Computed values

Within r²SCAN+SOC, the (112̄0) surface plane of RhPt₃ in R3̄m, rhombohedral (6.9 Å thick film) is found to have an E_vac − E_F of 4.95 eV.